Calculated properties

Q: What does r2SCAN+rVV10 give for SnGeSe2 in Cm?
A: The mean distance from Ge to its 3 nearest neighbours is 2.576 Å and the mean distance from Sn to its 3 nearest neighbours is 2.737 Å.